Simulation summary

brookite titanium dioxide [Pbca, No. 61], -4.5% biaxial strain in (001), no Poisson relaxation; LDA; calculated Eg^dir: 2.100 eV; vs experimental value: unstrained TiO2 (brookite, Pbca): band gap = 3.0 eV
In6MoO12 [R-3]; HSEsol; calculated Eg^dir: 3.672 eV
orthorhombic TiSi2O6 [C222, No. 21], (001)-plane biaxial strain: -3%; PBE; calculated Eg^dir: 4.168 eV
monoclinic SnGe2Si3N8 [Pm, No. 6], (001)-plane biaxial strain: +1.2%; HSE06@PBE; calculated Eg^dir: 4.017 eV